- near-interface Ga dangling bond backed by three N, SiO2 on the polar faces of GaN, depth 0.6 Å in the GaN, Ga-polar (0001) face against SiO2, interface 1: HISS (remark: one site in one model; the same calculation in HSE06 failed its lab check on Si and SiC) effective correlation energy U_eff at charge state 0 0.77 eV
- interstitial O in amorphous In-Zn oxide (In:Zn = 1:1), at a site where it rests at charge 0 as a peroxide ion, with O bonded to Zn at 2.16 Å, In at 2.18 Å, In at 2.30 Å, and O bonded to Zn at 2.16 Å, In at 2.16 Å, In at 2.39 Å: HISS (remark: a learned potential made the glass; not checked against measurements, and a related check on crystals missed; a single hole may be bound too weakly; one site in one model; a lower form of another sort isn't counted) effective two-electron correlation energy (U_eff) -1.26 eV
- interstitial O near the interface of amorphous HfO2 on amorphous InGaZnO4, 0.5 Å into the amorphous HfO2 from interface 1, bonded to 1 O + 1 Zn at charge +2, bonded to 1 Hf + 1 In + 1 Zn at charge -2: TASK (remark: one site in one model; its depth differs with its charge; the same calculation in HSE06 missed its lab check) effective correlation energy U_eff at charge state 0 1.58 eV
- N_O in amorphous Ga-Zn oxide (Ga:Zn = 1:2), O site originally coordinated by Ga (1.92 Å) and three Zn (1.96, 1.99 and 2.09 Å): r²SCAN (remark: a learned potential made the glass; not checked against measurements, and a related check on crystals missed; a single hole may be bound too weakly; one site in one model) effective two-electron correlation energy (U_eff) 0.20 eV
- an interstitial O2 molecule in amorphous In-Ga-Zn oxide (In:Ga:Zn = 2:1:1), at a site beside a void where it rests at charge 0 as a triplet O2 molecule, with O bonded to no metal, and O bonded to Zn at 2.49 Å: HSE (remark: a learned potential made the glass; not checked against measurements, and a related check on crystals missed; one site in one model) effective two-electron correlation energy (U_eff) 0.39 eV
- an O vacancy near the interface of amorphous SiO2 on amorphous InGaZnO4, 1.2 Å into the amorphous InGaZnO4 from interface 2, at a site bonded to 3 In: TASK (remark: one site in one model; not converged with the cell's size; an unsure charge correction; the same calculation in HSE06 missed its lab check) effective correlation energy U_eff at charge state -1 -0.56 eV
- a Si dangling bond (backed by two Si and one Ge) near the interface of nitrided SiO2 on Si0.75Ge0.25(110) strained to Si, 1.0 Å into the Si0.75Ge0.25 from interface 2: r²SCAN (remark: one site in one model; the same calculation in HSE06 failed its lab check on Si and SiC) effective correlation energy U_eff at charge state 0 0.71 eV
- self-trapped holes (a peroxide at charge +2) in amorphous In-Ga oxide (In:Ga = 1:2), on atoms within a few Å of an O site at the top of the valence band, originally bonded to Ga at 1.81 Å, Ga at 1.86 Å: HISS (remark: a learned potential made the glass; not checked against measurements, and a related check on crystals missed; a single hole may be bound too weakly; one site in one model) effective two-electron correlation energy (U_eff) -0.36 eV
- SiO2/Si(001) interface (model 3), Si dangling bond (backed by three Si, a centre of the Pb family) near the interface, 0.9 Å from interface 1 on the Si side: TASK (remark: one site in one model; the same calculation in HSE06 failed its lab check) effective correlation energy U_eff at charge state 0 0.88 eV
- N_O in a-InGaZnO4, nearest neighbors of the original O atom: Zn (1.97 Å), Ga (2.01 Å), In (2.11 Å), In (2.54 Å): r²SCAN (remark: a learned potential made the glass; not checked against measurements, and a related check on crystals missed; a single hole may be bound too weakly; one site in one model) effective two-electron correlation energy (U_eff) 0.44 eV
- interstitial H atom in the vicinity of the a-HfO2/a-Al2O3 interface, amorphous Al2O3 layer, 4.6 Å away from interface 2, bonded to 1 oxygen when the charge is +1 and to 2 aluminum when it is -1: HSE (remark: one site in one model; this method missed its lab check) effective correlation energy U_eff at charge state 0 -3.09 eV
- O_i in a-In-Ga-Zn-O (In:Ga:Zn = 2:1:2), at a site where it rests at charge 0 as a peroxide ion, with O bonded to Ga at 1.88 Å, Zn at 2.01 Å, and O bonded to In at 2.12 Å, Zn at 2.16 Å, In at 2.50 Å: HISS (remark: a learned potential made the glass; not checked against measurements, and a related check on crystals missed; a single hole may be bound too weakly; one site in one model) effective two-electron correlation energy (U_eff) -1.07 eV